Simulation summary

formula; space group; system; theory; result; experiment
Ga2Al4PNAs4; Cm; +3% shear strain between [001] and [010]; HSE06; lowest optical phonon at the zone centre (negative if imaginary) 81.60 cm⁻¹; -
Ga4As2BiP; I-4; under biaxial strain of -0.8% in the (110) plane; r2SCAN; lowest optical phonon at the zone centre (negative if imaginary) 65.32 cm⁻¹; -
tetragonal NbKO3; -; -1% strain applied along the [001] axis; r2SCAN; "lowest optical phonon at the zone centre (negative if imaginary) -143.9 cm⁻¹; mean electronic relative permittivity 5.179; long-wavelength refractive index (mean over directions) 2.276; birefringence (extraordinary less ordinary index) -0.195"; "unstrained NbKO3 (Amm2): electronic permittivity = 4.69, refractive index = 2.3; unstrained NbKO3 (orthorhombic, Amm2): size of the birefringence = 0.1323 (single crystal, at 1064 nm)"
NbYSe4; C2/c; -; r2SCAN; lowest optical phonon at the zone centre (negative if imaginary) 56.91 cm⁻¹; -